DFT results

When the gas-phase formation of MoH2Cl3 and HCl from MoHCl4 and H2 by protonolysis is calculated with ωB97X-D3(BJ), the molar reaction entropy ΔrS at T = 298 K and p = 1 bar is 38.1 J/(mol K) and the change in zero-point energy on reaction is 2.4 kJ/mol.
When the gas-phase formation of Ge(NH2)4 and H2 from GeH(NH2)3 and NH3 by protonolysis is calculated with ωB97X-D3(BJ), the molar reaction entropy ΔrS at T = 298 K and p = 1 bar is -44.8 J/(mol K) and the change in zero-point energy on reaction is -15.3 kJ/mol.
When the gas-phase protolysis TaHBr4 + H2 → TaH2Br3 + HBr is calculated with ωB97X-D3(BJ), the molar reaction entropy ΔrS at T = 298 K and p = 1 bar is 30.9 J/(mol K) and the change in zero-point energy on reaction is 6.7 kJ/mol.
When the gas-phase protolysis GeClI3 + HI → GeI4 + HCl is calculated with ωB97X-D3(BJ), the molar reaction entropy ΔrS at T = 298 K and p = 1 bar is -17.4 J/(mol K) and the change in zero-point energy on reaction is 1.9 kJ/mol.
We ran ωB97X-D3(BJ) on the gas-phase abstraction Ti(N(CH3)2)2Cl2 + OH → Ti(CH3NCH2)(N(CH3)2)Cl2 + H2O and found that its molar reaction entropy ΔrS at T = 298 K and p = 1 bar is 14.0 J/(mol K) and its change in zero-point energy on reaction is 2.3 kJ/mol.
When the gas-phase ligand exchange WH2Cp2 + SiH3N(CH3)2 → WH(N(CH3)2)Cp2 + SiH4 is calculated with ωB97X-D3(BJ), the molar reaction entropy ΔrS at T = 298 K and p = 1 bar is -31.7 J/(mol K) and the change in zero-point energy on reaction is -5.2 kJ/mol.
We ran PBE0-D3(BJ) on the gas-phase reaction Cr(PF3)5 → Cr(PF3)4 + PF3 (remark: this method missed its lab check) and found that its ΔS of reaction at T = 298 K and p = 1 bar is 184 J/(mol K).
When the gas-phase ligand exchange Pt(MeCp)(CH3)3 + SiH2I2 → Pt(MeCp)(CH3)2I + SiH2ICH3 is calculated with ωB97X-D3(BJ), the molar reaction entropy ΔrS at T = 298 K and p = 1 bar is -3.6 J/(mol K).
We ran ωB97X-D3(BJ) on the gas-phase abstraction Pt(acac)2 + Cl → Pt(CH3C(O)CHC(CH2)O)(acac) + HCl (acac: acetylacetonate) and found that its molar reaction entropy ΔrS at T = 298 K and p = 1 bar is 30.0 J/(mol K) and its change in zero-point energy on reaction is -17.2 kJ/mol.
We ran ωB97X-D3(BJ) on the gas-phase formation of BBrCl2 and HBr from BBr2Cl and HCl by protonolysis and found that its molar reaction entropy ΔrS at T = 298 K and p = 1 bar is 0.4 J/(mol K) and its change in zero-point energy on reaction is -0.3 kJ/mol.